We ran vdW-DF-cx on TmOI (space group #129) and found that its D_calc is 7.71 g/cm³ and its signed distance to the hull of all other phases (positive above) is -132 meV atom⁻¹. We ran r2SCAN+U on ZrFe3Sr4O12 (space group #127) and found that its D_calc is 5.53 g/cm³, its signed distance to the hull of all other phases (positive above) is 17 meV atom⁻¹ and its DOS(EF) is 0.09 per eV per atom. We ran r²SCAN on Sn3Ti2Zr3 (space group #193) and found that its D_calc is 7.18 g/cm³, its signed distance to the hull of all other phases (positive above) is -43 meV atom⁻¹, its E_coh is 5.12 eV atom⁻¹ and its DOS(EF) is 0.54 per eV per atom. We ran GGA-PBE on MgBeF4 (space group I-4) and found that its D_calc is 1.49 g/cm³, its signed distance to the hull of all other phases (positive above) is 53 meV atom⁻¹ and its E_coh is 4.98 eV atom⁻¹.